When one In atom on free-standing graphene with a six-atom hole (one ring) whose 6 rim atoms each carry one H is calculated with RPBE on r2SCAN+rVV10 geometries (remark: the same calculation in r2SCAN+rVV10 missed its lab check), the binding energy (at its deepest site, against the free atom, positive if bound) is 0.52 eV, the energy relative to the free atom (at the transition state for passing through) is 1.80 eV, the energy relative to an adatom on the pristine sheet (at its deepest site) is -0.16 eV and the energy relative to an adatom on the pristine sheet (at the transition state for passing through) is 2.17 eV.
We ran HSE06+rVV10 on r2SCAN+rVV10 geometries on one Ti atom on an ideal, vacancy-free GaSe ML membrane (freestanding) (remark: the same calculation in r2SCAN+rVV10 missed its lab check; a lower state that displaces an atom of the sheet isn't counted) and found that its binding energy (at its deepest site, against the free atom, positive if bound) is 2.31 eV.
We ran HSE06+rVV10 on r2SCAN+rVV10 geometries on lone manganese atom on a free-standing one-layer 1T-ZrS2 membrane with two S vacancies, one in each face and as near each other as possible (remark: the same calculation in r2SCAN+rVV10 missed its lab check; includes a lasting relaxation of the sheet; the empty opening is metastable) and found that its binding energy (at its deepest site, against the free atom, positive if bound) is 2.47 eV, its energy relative to the free atom (at the transition state for passing through) is -0.71 eV, its energy relative to an adatom on the pristine sheet (at its deepest site) is -0.14 eV and its energy relative to an adatom on the pristine sheet (at the transition state for passing through) is 1.62 eV.
We ran r2SCAN+rVV10 on one Sb atom on free-standing monolayer 1H-MoS2 with one S vacancy in the upper face (remark: this method missed its lab check) and found that its binding energy (at its deepest site, against the free atom, positive if bound) is 3.21 eV, its energy relative to the free atom (at the transition state for passing through) is 4.57 eV, its energy relative to bulk Sb (at its deepest site) is -0.42 eV, its energy relative to bulk Sb (at the transition state for passing through) is 7.36 eV, its energy relative to an adatom on the pristine sheet (at its deepest site) is -2.93 eV and its energy relative to an adatom on the pristine sheet (at the transition state for passing through) is 4.84 eV.
We ran RPBE on r2SCAN+rVV10 geometries on one Y atom on a free-standing 1H-WS2 sheet with a WS3 vacancy complex cut from the top side, three S neighbours of the missing W being absent (remark: the same calculation in r2SCAN+rVV10 missed its lab check) and found that its binding energy (at its deepest site, against the free atom, positive if bound) is 5.94 eV, its energy relative to the free atom (at the transition state for passing through) is -5.11 eV, its energy relative to an adatom on the pristine sheet (at its deepest site) is -4.70 eV and its energy relative to an adatom on the pristine sheet (at the transition state for passing through) is -3.88 eV.
When one Mo atom on a free-standing 1H-TaS2 sheet with an O impurity on one S site of the upper surface is calculated with rev-vdW-DF2 (remark: the same calculation in r2SCAN+rVV10 missed its lab check), the binding energy (at its deepest site, against the free atom, positive if bound) is 5.82 eV, the energy relative to the free atom (at the transition state for passing through) is -2.96 eV, the energy relative to bulk Mo (at its deepest site) is 0.94 eV, the energy relative to bulk Mo (at the transition state for passing through) is 3.80 eV, the energy relative to an adatom on the pristine sheet (at its deepest site) is -0.80 eV and the energy relative to an adatom on the pristine sheet (at the transition state for passing through) is 2.05 eV.
We ran HSE06+rVV10 on r2SCAN+rVV10 geometries on single Ti atom on free-standing pristine h-BN monolayer (remark: the same calculation in r2SCAN+rVV10 missed its lab check) and found that its binding energy (at its deepest site, against the free atom, positive if bound) is 0.70 eV and its energy relative to the free atom (at the transition state for passing through) is 4.40 eV.
When one Cu atom on free-standing monolayer 1H-MoS2 with one S vacancy in the upper face is calculated with RPBE on r2SCAN+rVV10 geometries (remark: the same calculation in r2SCAN+rVV10 missed its lab check), the binding energy (at its deepest site, against the free atom, positive if bound) is 2.24 eV, the energy relative to the free atom (at the transition state for passing through) is 3.01 eV, the energy relative to an adatom on the pristine sheet (at its deepest site) is -1.46 eV and the energy relative to an adatom on the pristine sheet (at the transition state for passing through) is 3.78 eV.
We ran PBEsol on rescaled r2SCAN geometries on the Si-Si pair (Si on Cu's site) in Cu in Fm-3m (108-site supercell, 2.72 Å apart, on lattice sites 2.53 Å apart, sharing 4 host neighbours) (remark: the same calculation in r2SCAN missed its lab check on indium's pairs in Cu and Ag) and found that its binding energy (positive if they attract) is -0.209 eV.
We ran RPBE on r2SCAN+rVV10 geometries on one Al atom on substrate-free monolayer 1H-WS2 with one vacant W site (remark: the same calculation in r2SCAN+rVV10 missed its lab check) and found that its binding energy (at its deepest site, against the free atom, positive if bound) is 6.37 eV and its energy relative to an adatom on the pristine sheet (at its deepest site) is -5.86 eV.
We ran rev-vdW-DF2 on r2SCAN+rVV10 geometries on one Ni atom on a free-standing 1H-MoSe2 sheet with an O impurity on one Se site of the upper surface (remark: the same calculation in r2SCAN+rVV10 missed its lab check) and found that its binding energy (at its deepest site, against the free atom, positive if bound) is 3.01 eV and its energy relative to an adatom on the pristine sheet (at its deepest site) is 0.00 eV.
When one Re atom on free-standing pristine monolayer 1H-NbS2 is calculated with r2SCAN+rVV10 on rev-vdW-DF2 geometries (remark: this method missed its lab check; a second code binds it more weakly; noisy, as this method makes the sheet falsely magnetic), the binding energy (at its deepest site, against the free atom, positive if bound) is 5.98 eV and the energy relative to the free atom (at the transition state for passing through) is -3.19 eV.
We ran HSE06+rVV10 on r2SCAN+rVV10 geometries on one Pb atom on a freestanding ML h-BN membrane with a single N-site vacancy (V_N) (remark: the same calculation in r2SCAN+rVV10 missed its lab check) and found that its binding energy (at its deepest site, against the free atom, positive if bound) is 2.32 eV, its energy relative to the free atom (at the transition state for passing through) is 4.21 eV, its energy relative to an adatom on the pristine sheet (at its deepest site) is -1.82 eV and its energy relative to an adatom on the pristine sheet (at the transition state for passing through) is 4.72 eV.
We ran RPBE on r2SCAN+rVV10 geometries on one Hf atom on free-standing monolayer 1H-MoS2 with two neighbouring empty S columns (remark: the same calculation in r2SCAN+rVV10 missed its lab check; a lower state that displaces an atom of the sheet isn't counted) and found that its binding energy (at its deepest site, against the free atom, positive if bound) is 5.88 eV and its energy relative to an adatom on the pristine sheet (at its deepest site) is -3.95 eV.
When one Cs atom on a free-standing h-BN monolayer with a four-atom vacancy (one N atom plus its three nearest neighbors removed) is calculated with RPBE on r2SCAN+rVV10 geometries (remark: the same calculation in r2SCAN+rVV10 missed its lab check), the binding energy (at its deepest site, against the free atom, positive if bound) is 2.86 eV, the energy relative to the free atom (at the transition state for passing through) is -0.93 eV, the energy relative to an adatom on the pristine sheet (at its deepest site) is -2.96 eV and the energy relative to an adatom on the pristine sheet (at the transition state for passing through) is -1.03 eV.
We ran HSE06+rVV10 on r2SCAN+rVV10 geometries on one Sc atom on free-standing graphene with a divacancy whose 4 rim atoms each carry one H (remark: the same calculation in r2SCAN+rVV10 missed its lab check) and found that its binding energy (at its deepest site, against the free atom, positive if bound) is 2.30 eV, its energy relative to the free atom (at the transition state for passing through) is -1.23 eV, its energy relative to an adatom on the pristine sheet (at its deepest site) is -1.10 eV and its energy relative to an adatom on the pristine sheet (at the transition state for passing through) is -0.03 eV.
We ran rev-vdW-DF2 on r2SCAN+rVV10 geometries on one Na adatom on unsupported graphene with a divacancy whose 4 edge carbons are replaced in alternation by N and O (remark: the same calculation in r2SCAN+rVV10 missed its lab check) and found that its binding energy (at its deepest site, against the free atom, positive if bound) is 2.44 eV, its energy relative to the free atom (at the transition state for passing through) is -1.32 eV, its energy relative to an adatom on the pristine sheet (at its deepest site) is -1.73 eV and its energy relative to an adatom on the pristine sheet (at the transition state for passing through) is -0.61 eV.
When one Ru atom on free-standing pristine monolayer GaSe is calculated with HSE06+rVV10 on r2SCAN+rVV10 geometries (remark: the same calculation in r2SCAN+rVV10 missed its lab check), the binding energy (at its deepest site, against the free atom, positive if bound) is 4.88 eV and the energy relative to the free atom (at the transition state for passing through) is -1.15 eV.
We ran r2SCAN+rVV10 on Rh single atom on pristine 1T-phase TiS2 monolayer, free-standing (remark: this method missed its lab check) and found that its binding energy (at its deepest site, against the free atom, positive if bound) is 4.60 eV, its energy relative to the free atom (at the transition state for passing through) is -2.91 eV, its energy relative to bulk Rh (at its deepest site) is 1.19 eV and its energy relative to bulk Rh (at the transition state for passing through) is 2.88 eV.
We ran RPBE on r2SCAN+rVV10 geometries on Mg single atom on pristine 1T-phase TiS2 monolayer, free-standing (remark: the same calculation in r2SCAN+rVV10 missed its lab check) and found that its binding energy (at its deepest site, against the free atom, positive if bound) is 2.12 eV and its energy relative to the free atom (at the transition state for passing through) is 0.50 eV.
When single Al atom on suspended single-layer 1T-TiS2 with one V_S in the top face is calculated with HSE06+rVV10 on r2SCAN+rVV10 geometries (remark: the same calculation in r2SCAN+rVV10 missed its lab check; a site away from the opening is lower), the binding energy (at its deepest site, against the free atom, positive if bound) is 3.18 eV and the energy relative to an adatom on the pristine sheet (at its deepest site) is -0.12 eV.
When Sb adatom on free-standing graphene with a 21.8° tilt grain boundary of pentagon-heptagon pairs is calculated with rev-vdW-DF2 on r2SCAN+rVV10 geometries (remark: the same calculation in r2SCAN+rVV10 missed its lab check), the binding energy (at its deepest site, against the free atom, positive if bound) is 0.19 eV, the energy relative to the free atom (at the transition state for passing through) is 7.33 eV, the energy relative to an adatom on the pristine sheet (at its deepest site) is -0.01 eV and the energy relative to an adatom on the pristine sheet (at the transition state for passing through) is 7.51 eV.
When one Au atom on free-standing monolayer 1H-MoTe2 with one Mo vacancy is calculated with r2SCAN+rVV10 (remark: this method missed its lab check), the binding energy (at its deepest site, against the free atom, positive if bound) is 4.30 eV, the energy relative to the free atom (at the transition state for passing through) is -1.84 eV, the energy relative to bulk Au (at its deepest site) is -0.48 eV, the energy relative to bulk Au (at the transition state for passing through) is 1.97 eV, the energy relative to an adatom on the pristine sheet (at its deepest site) is -2.90 eV and the energy relative to an adatom on the pristine sheet (at the transition state for passing through) is -0.45 eV.
We ran rev-vdW-DF2 on r2SCAN+rVV10 geometries on one Rh atom on free-standing pristine graphene, at 2% biaxial tension (remark: the same calculation in r2SCAN+rVV10 missed its lab check) and found that its binding energy (at its deepest site, against the free atom, positive if bound) is 1.97 eV and its energy relative to the free atom (at the transition state for passing through) is 6.08 eV.